DFT results

## the reaction Mo(N(CH3)2)4* → Mo(N(CH3)2)3* + N(CH3)2* on Mo(110) precovered with 4.6 NH per nm², 1.75 nm² cell
RPBE//rev-vdW-DF2 results
apparent activation energy relative to the gas-phase reactant: 0.74 eV
TS energy shift, covered minus clean surface, gas-referenced: 1.26 eV

## RuO4(ads) → RuO3(ads) + O(ads) on Ru(10-15) at an O precoverage of 8.9 nm⁻², surface cell area 1.35 nm²
r2SCAN+rVV10//rev-vdW-DF2 results
remark: the same calculation in rev-vdW-DF2 missed its lab check on clean surfaces' barriers; the barrier may be too high, as the path starts above the reactants' lowest state; the layer rearranges into a higher form than its reference, and a lower one may exist; the search may have missed a lower arrangement of the layer; the saddle is mainly another motion than the bond's breaking
apparent activation energy relative to the gas-phase reactant: -3.71 eV
TS energy shift, covered minus clean surface, gas-referenced: 3.54 eV